According to WC, Ti2NbAlC2 [P3m1] has an electronic density of states near the Fermi level (within about 0.4 eV) of 0.337 states/eV per atom.